{"formula": "gallium zinc oxide (amorphous, 5 Ga per 1 Zn)", "case": "O atom (neighbours Ga at 1.81 Å (which has 4 O), Ga at 1.93 Å (5 O), Zn at 1.97 Å (4 O); 2.85 Å from the defect) at an O vacancy (charge +2; the missing O was bonded to 2 Ga and 1 Zn; nearest metals Ga at 1.6 Å, Ga at 2.4 Å, Zn at 2.8 Å, Ga at 3.4 Å and Ga at 3.6 Å)", "xc": "LAK on r2SCAN geometries", "remark": "such values missed their lab check; a learned potential made the glass", "quadrupole coupling C_Q of ¹⁷O [MHz]": 5.97, "field-gradient asymmetry η": 0.09}
{"formula": "amorphous 3:1:1 indium-gallium-zinc oxide", "case": "O atom (bonded to 1 In and 2 Zn; 3.04 Å from the defect) at interstitial H (charge +1; as a hydroxyl; nearest metals In at 2.6 Å, In at 2.6 Å, In at 2.6 Å, Ga at 2.7 Å and In at 2.8 Å)", "xc": "HSE06 on r2SCAN geometries", "remark": "such values missed their lab check; a learned potential made the glass; includes a lasting rearrangement of the glass", "quadrupole coupling C_Q of ¹⁷O [MHz]": 5.67}
{"formula": "amorphous 1:1:2 indium-gallium-zinc oxide", "case": "O atom (bonded to 3 In and 1 Zn; 2.86 Å from the defect) at an O vacancy (charge +2; the missing O was bonded to 2 In and 2 Zn; nearest metals Zn at 1.8 Å, In at 2.3 Å, In at 2.3 Å, Zn at 2.8 Å and Ga at 3.3 Å)", "xc": "LAK on r2SCAN geometries", "remark": "such values missed their lab check; a learned potential made the glass", "quadrupole coupling C_Q of ¹⁷O [MHz]": -2.07}
{"formula": "indium gallium oxide (amorphous, 1 In per 2 Ga)", "case": "O atom (bonded to 1 In and 2 Ga; 2.94 Å from the defect) at an O vacancy holding one H (charge +1; as H on metal; the missing O was bonded to 1 In and 2 Ga; nearest metals Ga at 1.9 Å, In at 2.3 Å, Ga at 2.5 Å, Ga at 2.8 Å and Ga at 3.5 Å)", "xc": "HSE06 on r2SCAN geometries", "remark": "such values missed their lab check; a learned potential made the glass", "quadrupole coupling C_Q of ¹⁷O [MHz]": 5.48}
{"formula": "indium gallium oxide (amorphous, 1 In per 5 Ga)", "case": "O atom (bonded to 4 Ga; 3.81 Å from the defect) at interstitial H (charge +1; as a hydroxyl; nearest metals Ga at 2.4 Å, Ga at 2.5 Å, Ga at 2.6 Å, Ga at 3.0 Å and Ga at 3.4 Å)", "xc": "DFT-r2SCAN", "remark": "such values missed their lab check; a learned potential made the glass", "quadrupole coupling C_Q of ¹⁷O [MHz]": 2.52, "field-gradient asymmetry η": 0.79}
{"formula": "indium zinc oxide (amorphous, 1 In per 3 Zn)", "case": "O atom (bonded to 1 In and 3 Zn; 3.22 Å from the defect) at an O vacancy holding one H (charge -1; as H on metal; the missing O was bonded to 1 In and 3 Zn; nearest metals In at 1.7 Å, Zn at 1.9 Å, Zn at 2.0 Å, Zn at 2.2 Å and Zn at 3.1 Å)", "xc": "DFT-r2SCAN", "remark": "such values missed their lab check; a learned potential made the glass; it may ionize in a larger cell; metals trap two of the electrons, and in HSE06 such forms are almost never as stable as charge +1", "quadrupole coupling C_Q of ¹⁷O [MHz]": 3.04, "field-gradient asymmetry η": 0.83}
{"formula": "amorphous Ga-Zn oxide (Ga:Zn = 2:1)", "case": "O atom (bonded to 1 Ga and 2 Zn at 1.82 to 1.92 Å), defect-free, quenched sample 4", "xc": "r2SCAN with semicore states", "remark": "such values missed their lab check; a learned potential made the glass; the sign means little, as η is near 1", "quadrupole coupling C_Q of ¹⁷O [MHz]": 4.08}
{"formula": "amorphous 4:2:3 indium-gallium-zinc oxide", "case": "O atom (neighbours In at 2.00 Å (which has 5 O), In at 2.04 Å (5 O), In at 2.10 Å (5 O); 2.44 Å from the defect) at an O vacancy holding two H (charge 0; as two H on metals; the missing O was bonded to 1 In, 1 Ga and 2 Zn; nearest metals Ga at 1.6 Å, Zn at 1.9 Å, In at 2.5 Å, Zn at 2.7 Å and Zn at 3.4 Å)", "xc": "HSE06 on r2SCAN geometries", "remark": "such values missed their lab check; a learned potential made the glass", "quadrupole coupling C_Q of ¹⁷O [MHz]": 5.90, "field-gradient asymmetry η": 0.48}
{"formula": "amorphous 5:1:6 indium-gallium-zinc oxide", "case": "O atom (bonded to 2 In and 2 Zn; 3.04 Å from the defect) at an O vacancy (charge 0; the missing O was bonded to 3 In; nearest metals In at 1.5 Å, In at 2.2 Å, In at 2.6 Å, In at 3.5 Å and Zn at 3.5 Å)", "xc": "DFT-r2SCAN", "remark": "such values missed their lab check; a learned potential made the glass; includes a lasting rearrangement of the glass; the sign means little, as η is near 1", "quadrupole coupling C_Q of ¹⁷O [MHz]": 2.48, "field-gradient asymmetry η": 0.96}
{"formula": "indium zinc oxide (amorphous, 5 In per 1 Zn)", "case": "O atom (bonded to 4 In; 3.32 Å from the defect) at interstitial H (charge +1; as a hydroxyl; nearest metals Zn at 2.5 Å, In at 2.6 Å, In at 2.7 Å, In at 2.9 Å and In at 3.1 Å)", "xc": "HSE06 on r2SCAN geometries", "remark": "such values missed their lab check; a learned potential made the glass", "quadrupole coupling C_Q of ¹⁷O [MHz]": -2.19}
{"formula": "amorphous 2:3:1 indium-gallium-zinc oxide", "case": "O atom (bonded to 1 In and 2 Ga; 2.82 Å from the defect) at interstitial H (charge +1; as a hydroxyl; nearest metals Ga at 2.5 Å, Ga at 2.6 Å, Ga at 2.6 Å, Zn at 2.7 Å and In at 2.8 Å)", "xc": "DFT-r2SCAN", "remark": "such values missed their lab check; a learned potential made the glass", "quadrupole coupling C_Q of ¹⁷O [MHz]": 5.92, "field-gradient asymmetry η": 0.52}
{"formula": "amorphous In-Ga-Zn oxide (In:Ga:Zn = 10:1:1)", "case": "O atom (bonded to 4 In; 2.52 Å from the defect) at interstitial H (charge -1; as H on metal; nearest metals In at 1.8 Å, Ga at 2.3 Å, In at 2.9 Å, In at 2.9 Å and In at 3.7 Å)", "xc": "HSE06 on r2SCAN geometries", "remark": "such values missed their lab check; a learned potential made the glass; usually not the lowest form at this charge; the sign means little, as η is near 1", "quadrupole coupling C_Q of ¹⁷O [MHz]": -3.75}
{"formula": "indium zinc oxide (amorphous, 1 In per 1 Zn)", "case": "O atom (bonded to 1 In and 3 Zn; 3.05 Å from the defect) at an O vacancy holding one H (charge +1; as H on metal; the missing O was bonded to 1 In and 2 Zn; nearest metals Zn at 1.8 Å, In at 2.1 Å, Zn at 2.4 Å, Zn at 3.4 Å and Zn at 3.5 Å)", "xc": "LAK on r2SCAN geometries", "remark": "such values missed their lab check; a learned potential made the glass; the structure isn't a minimum in HSE06", "quadrupole coupling C_Q of ¹⁷O [MHz]": -1.12}
{"formula": "amorphous In-Zn oxide (In:Zn = 1:5)", "case": "O atom (bonded to 1 In and 3 Zn at 1.92 to 2.28 Å), defect-free, quenched sample 3", "xc": "r2SCAN with semicore states", "remark": "such values missed their lab check; a learned potential made the glass", "quadrupole coupling C_Q of ¹⁷O [MHz]": -2.15}
{"formula": "indium gallium oxide (amorphous, 2 In per 1 Ga)", "case": "O atom (bonded to 1 In and 2 Ga; 2.98 Å from the defect) at interstitial H (charge -1; as H on metal; nearest metals In at 1.8 Å, In at 1.8 Å, Ga at 3.0 Å, Ga at 3.1 Å and In at 3.3 Å)", "xc": "HSE06 on r2SCAN geometries", "remark": "such values missed their lab check; a learned potential made the glass; usually not the lowest form at this charge", "quadrupole coupling C_Q of ¹⁷O [MHz]": 5.77}
{"formula": "amorphous-phase In2O3", "case": "O atom (bonded to 4 In; 4.00 Å from the defect) at interstitial H (charge -1; as a hydroxyl; nearest metals In at 2.5 Å, In at 2.7 Å, In at 2.9 Å, In at 2.9 Å and In at 3.1 Å)", "xc": "LAK on r2SCAN geometries", "remark": "such values missed their lab check; a learned potential made the glass; the structure isn't a minimum in HSE06; it may ionize in a larger cell; metals trap two of the electrons, and in HSE06 such forms are almost never as stable as charge +1", "quadrupole coupling C_Q of ¹⁷O [MHz]": 2.07}
{"formula": "amorphous In-Ga oxide (In:Ga = 1:1)", "case": "O atom (bonded to 3 In; 3.36 Å from the defect) at an O vacancy holding one H (charge +1; as H on metal; the missing O was bonded to 3 In and 1 Ga; nearest metals Ga at 1.9 Å, In at 2.3 Å, In at 2.6 Å, In at 2.7 Å and Ga at 3.6 Å)", "xc": "HSE06 on r2SCAN geometries", "remark": "such values missed their lab check; a learned potential made the glass", "quadrupole coupling C_Q of ¹⁷O [MHz]": 4.59}
{"formula": "amorphous Ga-Zn oxide (Ga:Zn = 1:1)", "case": "O atom (bonded to 3 Ga and 1 Zn at 1.90 to 2.33 Å), defect-free, quenched sample 8", "xc": "r2SCAN with semicore states", "remark": "such values missed their lab check; a learned potential made the glass", "quadrupole coupling C_Q of ¹⁷O [MHz]": -2.94}
{"formula": "amorphous InGaZnO4 (cooled at 270 K/ps)", "case": "O atom (bonded to 1 In, 1 Ga and 2 Zn; 3.82 Å from the defect) at interstitial H (charge +1; as a hydroxyl; nearest metals Ga at 2.4 Å, Zn at 2.5 Å, Ga at 3.2 Å, Ga at 3.3 Å and In at 3.4 Å)", "xc": "HSE06 on r2SCAN geometries", "remark": "such values missed their lab check; a learned potential made the glass", "quadrupole coupling C_Q of ¹⁷O [MHz]": 2.61}
{"formula": "gallium zinc oxide (amorphous, 1 Ga per 2 Zn)", "case": "O atom (bonded to 2 Ga and 1 Zn at 1.87 to 2.11 Å), no defects, quench #4", "xc": "r2SCAN with semicore states", "remark": "such values missed their lab check; a learned potential made the glass", "quadrupole coupling C_Q of ¹⁷O [MHz]": 4.91}
{"formula": "amorphous 2:1:2 indium-gallium-zinc oxide", "case": "O atom (bonded to 2 In and 1 Ga; 3.08 Å from the defect) at an O vacancy holding two H (charge 0; as two H on metals; the missing O was bonded to 1 In, 1 Ga and 1 Zn; nearest metals Ga at 1.7 Å, Zn at 2.1 Å, In at 2.2 Å, Zn at 3.4 Å and Ga at 3.5 Å)", "xc": "HSE06 on r2SCAN geometries", "remark": "such values missed their lab check; a learned potential made the glass", "quadrupole coupling C_Q of ¹⁷O [MHz]": 4.57}
{"formula": "gallium zinc oxide (amorphous, 1 Ga per 5 Zn)", "case": "O atom (bonded to 4 Zn at 1.90 to 2.06 Å), no defects, quench #5", "xc": "LAK on r2SCAN geometries", "remark": "such values missed their lab check; a learned potential made the glass", "quadrupole coupling C_Q of ¹⁷O [MHz]": 2.86}
{"formula": "amorphous 5:1:3 indium-gallium-zinc oxide", "case": "O atom (bonded to 3 In and 1 Zn; 3.13 Å from the defect) at an O vacancy with one H 2.5 Å away (charge -1; as H on metal; the missing O was bonded to 2 In, 1 Ga and 1 Zn; the metals nearest to the vacant site are In at 1.8 Å, In at 1.9 Å, In at 2.7 Å, In at 3.3 Å and Ga at 3.6 Å)", "xc": "LAK on r2SCAN geometries", "remark": "such values missed their lab check; a learned potential made the glass; it may ionize in a larger cell; metals trap two of the electrons, and in HSE06 such forms are almost never as stable as charge +1", "quadrupole coupling C_Q of ¹⁷O [MHz]": 2.14}
{"formula": "amorphous 1:4:1 indium-gallium-zinc oxide", "case": "O atom (bonded to 1 In and 2 Ga; 3.98 Å from the defect) at interstitial H (charge -1; as H on metal; nearest metals In at 1.8 Å, In at 3.0 Å, Ga at 3.1 Å, Ga at 3.2 Å and Ga at 3.2 Å)", "xc": "LAK on r2SCAN geometries", "remark": "such values missed their lab check; a learned potential made the glass; usually not the lowest form at this charge; includes a lasting rearrangement of the glass", "quadrupole coupling C_Q of ¹⁷O [MHz]": 6.28}